Calculated properties

crystal & case & theory & remark & result \\
\hline
(111) surface of germanium with every outermost atom terminated by a single hydrogen atom & etch step (*Ge)3GeH + N2O(g) → (*Ge)2GeH-O-*Ge + N2(g) (N2O inserting O into the Ge-Ge back bond), lateral cell size: 1.25 nm² & transition-state theory on HSE06-D3(BJ)//r2SCAN+rVV10 & r2SCAN+rVV10 missed its lab check on barriers; a lower path may exist & log10 of the rate of crossing the barrier in s⁻¹ (from the gas at 1 Torr, per free site, 25 °C) -35.4; log10 of the rate of crossing the barrier in s⁻¹ (from the gas at 1 Torr, per free site, 250 °C) -18.6; log10 of the rate of crossing the barrier in s⁻¹ (from the gas at 1 Torr, per free site, 600 °C) -9.5; log10 of the rate constant of crossing the barrier in s⁻¹ (from the adsorbed state, 25 °C) -28.4; log10 of the rate constant of crossing the barrier in s⁻¹ (from the adsorbed state, 250 °C) -10.8 \\
bare NiO(100) surface & etch step CCl4(g) → CCl3 (on 2 Ni) + Cl (on 1 Ni), where the CCl3 is held only through its Cl, with no bond from its C to the surface (CCl4 breaking its C-Cl bond), in-plane supercell area: 1.38 nm2 & transition-state theory on HSE06-D3(BJ)//r2SCAN+rVV10 & not checked against measurements; a spin crossing wasn't calculated; no Hubbard U & log10 of the rate of crossing the barrier in s⁻¹ (from the gas at 1 Torr, per free site, 25 °C) -11.0; log10 of the rate of crossing the barrier in s⁻¹ (from the gas at 1 Torr, per free site, 250 °C) -5.3; log10 of the rate of crossing the barrier in s⁻¹ (from the gas at 1 Torr, per free site, 600 °C) -2.0; log10 of the rate constant of crossing the barrier in s⁻¹ (from the adsorbed state, 25 °C) -10.9; log10 of the rate constant of crossing the barrier in s⁻¹ (from the adsorbed state, 250 °C) -0.4; log10 of the rate constant of crossing the barrier in s⁻¹ (from the adsorbed state, 600 °C) 5.2 \\
Si(110) surface with its remaining dangling bonds terminated by H & reaction SiHCl3(g) → SiHCl2* + Cl* (dissociative adsorption) at two top atoms that face each other across a trough (bare Si and bare Si), 1.25 nm² simulation cell & transition-state theory on r2SCAN+rVV10 & this method missed its lab check on barriers & log10 of the rate of crossing the barrier in s⁻¹ (from the gas at 1 Torr, per free site, 400 °C) 0.2; log10 of the rate of crossing the barrier in s⁻¹ (from the gas at 1 Torr, per free site, 600 °C) 0.6; log10 of the rate of crossing the barrier in s⁻¹ (from the gas at 1 Torr, per free site, 800 °C) 0.8; log10 of the rate of crossing the barrier in s⁻¹ (from the gas at 1 Torr, per free site, 1000 °C) 1.0; log10 of the rate constant of crossing the barrier in s⁻¹ (from the adsorbed state, 400 °C) 9.2; log10 of the rate constant of crossing the barrier in s⁻¹ (from the adsorbed state, 600 °C) 9.9 \\
α-cristobalite SiO$_2$(101) terminated by 4.9 non-geminal single silanol groups per nm² & reaction O-Fe(C5H5)* + NH3 → O-Fe(NH2)* + CpH (co-reactant's ligand exchange; following O-H* + FeCp2 → O-Fe(C5H5)* + CpH; the grafted Fe is bonded to one O and one OH of the surface), 1.63 nm² simulation cell & transition-state theory on r2SCAN+rVV10 & this method missed its lab check on barriers; a lower path may exist; the products lie above the transition state & log10 of the rate of crossing the barrier in s⁻¹ (from the gas at 1 Torr, per free site, 200 °C) -3.3; log10 of the rate of crossing the barrier in s⁻¹ (from the gas at 1 Torr, per free site, 300 °C) -2.3; log10 of the rate of crossing the barrier in s⁻¹ (from the gas at 1 Torr, per free site, 400 °C) -1.7; log10 of the rate constant of crossing the barrier in s⁻¹ (from the adsorbed state, 100 °C) -6.0; log10 of the rate constant of crossing the barrier in s⁻¹ (from the adsorbed state, 200 °C) -2.2; log10 of the rate constant of crossing the barrier in s⁻¹ (from the adsorbed state, 300 °C) 0.4 \\
clean Cu(100) & reaction N2H4 → NH2* + NH2* (dissociative adsorption), 1.01 nm² simulation cell & transition-state theory on RPBE//r2SCAN+rVV10 & r2SCAN+rVV10 missed its lab check on barriers & log10 of the rate of crossing the barrier in s⁻¹ (from the gas at 1 Torr, per free site, 200 °C) -3.1; log10 of the rate of crossing the barrier in s⁻¹ (from the gas at 1 Torr, per free site, 300 °C) -2.1; log10 of the rate of crossing the barrier in s⁻¹ (from the gas at 1 Torr, per free site, 400 °C) -1.4; log10 of the rate constant of crossing the barrier in s⁻¹ (from the adsorbed state, 100 °C) 5.1; log10 of the rate constant of crossing the barrier in s⁻¹ (from the adsorbed state, 200 °C) 7.0 \\
TiN(111) terminated by a full NH layer at the next N lattice sites & reaction N-TiCl3* + N2H4 → N-TiCl2(NHNH2)* + HCl (co-reactant's ligand exchange; following N-H* + TiCl4 → N-TiCl3* + HCl; the grafted Ti is bonded to one N and two NH of the surface), 0.93 nm² simulation cell & transition-state theory on r2SCAN+rVV10 & this method missed its lab check on barriers; the products lie above the transition state & log10 of the rate of crossing the barrier in s⁻¹ (from the gas at 1 Torr, per free site, 200 °C) -3.6; log10 of the rate of crossing the barrier in s⁻¹ (from the gas at 1 Torr, per free site, 300 °C) -2.5; log10 of the rate of crossing the barrier in s⁻¹ (from the gas at 1 Torr, per free site, 400 °C) -1.8; log10 of the rate constant of crossing the barrier in s⁻¹ (from the adsorbed state, 100 °C) -6.7; log10 of the rate constant of crossing the barrier in s⁻¹ (from the adsorbed state, 200 °C) -2.5; log10 of the rate constant of crossing the barrier in s⁻¹ (from the adsorbed state, 300 °C) 0.2 \\
hydroxylated anatase TiO$_2$(001) with 4.7 terminal OH/nm² & reaction O-H* + ZrCl4 → O-ZrCl3* + HCl (first ligand exchange), 1.28 nm² simulation cell & transition-state theory on rev-vdW-DF2//r2SCAN+rVV10 & r2SCAN+rVV10 missed its lab check on barriers & log10 of the rate of crossing the barrier in s⁻¹ (from the gas at 1 Torr, per free site, 200 °C) 4.1; log10 of the rate of crossing the barrier in s⁻¹ (from the gas at 1 Torr, per free site, 300 °C) 3.4; log10 of the rate of crossing the barrier in s⁻¹ (from the gas at 1 Torr, per free site, 400 °C) 3.0; log10 of the rate constant of crossing the barrier in s⁻¹ (from the adsorbed state, 100 °C) 5.0; log10 of the rate constant of crossing the barrier in s⁻¹ (from the adsorbed state, 200 °C) 6.6; log10 of the rate constant of crossing the barrier in s⁻¹ (from the adsorbed state, 300 °C) 7.7 \\
H-covered InN(0001)-2×2 with N adatoms & reaction Ga(CH3)3(g) + H* → Ga(CH3)2* + CH4(g) (exchange with a surface group; the molecule's C atom bonds to the surface group's H atom, and the rest of the molecule stays on the surface) at a surface N adatom, 1.30 nm² cell & transition-state theory on HSE06-D3(BJ)//r2SCAN+rVV10 & not checked against measurements & log10 of the rate of crossing the barrier in s⁻¹ (from the gas at 1 Torr, per free site, 550 °C) 4.0; log10 of the rate of crossing the barrier in s⁻¹ (from the gas at 1 Torr, per free site, 700 °C) 3.6; log10 of the rate constant of crossing the barrier in s⁻¹ (from an intermediate, 400 °C) -0.1; log10 of the rate constant of crossing the barrier in s⁻¹ (from an intermediate, 550 °C) 2.4; log10 of the rate constant of crossing the barrier in s⁻¹ (from an intermediate, 700 °C) 4.1 \\
β-Si$_3$N$_4$(10-10) with NH$_2$ and NH coverages of 4.5 and 4.5 nm⁻² & etch step (*N)2SiF2 + HF(g) → (*N)SiF3 + *NH (HF breaking the Si-N back bond, with a neighbouring group of the surface as the proton's relay; once the site has reacted with 1 HF), lateral cell size: 1.32 nm² & transition-state theory on HSE06-D3(BJ)//r2SCAN+rVV10 & r2SCAN+rVV10 missed its lab check on barriers & log10 of the rate of crossing the barrier in s⁻¹ (from the gas at 1 Torr, per free site, 250 °C) -3.5; log10 of the rate of crossing the barrier in s⁻¹ (from the gas at 1 Torr, per free site, 600 °C) -0.9; log10 of the rate constant of crossing the barrier in s⁻¹ (from the adsorbed state, 25 °C) -12.7; log10 of the rate constant of crossing the barrier in s⁻¹ (from the adsorbed state, 250 °C) -1.8; log10 of the rate constant of crossing the barrier in s⁻¹ (from the adsorbed state, 600 °C) 4.0 \\
bare Ag(111) & reaction N2H4 → NHNH2* + H* (dissociative adsorption), 1.15 nm² cell & transition-state theory on r2SCAN+rVV10 & this method missed its lab check on barriers & log10 of the rate of crossing the barrier in s⁻¹ (from the gas at 1 Torr, per free site, 100 °C) -9.0; log10 of the rate of crossing the barrier in s⁻¹ (from the gas at 1 Torr, per free site, 200 °C) -6.5; log10 of the rate of crossing the barrier in s⁻¹ (from the gas at 1 Torr, per free site, 300 °C) -4.7; log10 of the rate of crossing the barrier in s⁻¹ (from the gas at 1 Torr, per free site, 400 °C) -3.5; log10 of the rate constant of crossing the barrier in s⁻¹ (from the adsorbed state, 100 °C) -7.5; log10 of the rate constant of crossing the barrier in s⁻¹ (from the adsorbed state, 200 °C) -3.1 \\
HfF4(100) & ligand transfer F* + HI → I* + HF, which hands I to a top Hf atom (originally bonded to 6 F), 1.52 nm² cell & transition-state theory on r2SCAN+rVV10 & this method missed its lab check on barriers; a lower path may exist; the products lie above the transition state & log10 of the rate of crossing the barrier in s⁻¹ (from the gas at 1 Torr, per free site, 150 °C) 1.5; log10 of the rate of crossing the barrier in s⁻¹ (from the gas at 1 Torr, per free site, 250 °C) 1.6; log10 of the rate of crossing the barrier in s⁻¹ (from the gas at 1 Torr, per free site, 350 °C) 1.6; log10 of the rate constant of crossing the barrier in s⁻¹ (from the adsorbed state, 150 °C) 4.6; log10 of the rate constant of crossing the barrier in s⁻¹ (from the adsorbed state, 250 °C) 6.0; log10 of the rate constant of crossing the barrier in s⁻¹ (from the adsorbed state, 350 °C) 7.0 \\
AlN(10-10), outermost Al atoms each bonded to one NH$_2$, outermost N atoms each bonded to one H & reaction N-AlMe(OiPr)* + N2H4 → N-Al(OiPr)(NHNH2)* + CH4 (co-reactant's ligand exchange; following N-H* + AlMe2(OiPr) → N-AlMe(OiPr)* + CH4; the grafted Al is bonded to one N and one NH2 of the surface), 0.93 nm² simulation cell & transition-state theory on HSE06-D3(BJ)//r2SCAN+rVV10 & r2SCAN+rVV10 missed its lab check on barriers; a higher saddle may lie on the way; a lower path may exist & log10 of the rate of crossing the barrier in s⁻¹ (from the gas at 1 Torr, per free site, 100 °C) -13.0; log10 of the rate of crossing the barrier in s⁻¹ (from the gas at 1 Torr, per free site, 200 °C) -9.8; log10 of the rate of crossing the barrier in s⁻¹ (from the gas at 1 Torr, per free site, 300 °C) -7.7; log10 of the rate of crossing the barrier in s⁻¹ (from the gas at 1 Torr, per free site, 400 °C) -6.2; log10 of the rate constant of crossing the barrier in s⁻¹ (from the adsorbed state, 100 °C) -9.0; log10 of the rate constant of crossing the barrier in s⁻¹ (from the adsorbed state, 200 °C) -4.4 \\